crystal & case & method & remark & energy relative to the wurtzite phase [meV per formula unit] \\
\hline
Al-doped layered hexagonal Ga₀.₇₅Sc₀.₂₅N (16.7% of cation sites, layers held flat) & unstressed, disorder represented by a single Ga₂₈Sc₁₂Al₈N₄₈ quasirandom cell & PBEsol & not checked against measurements & 213.1 \\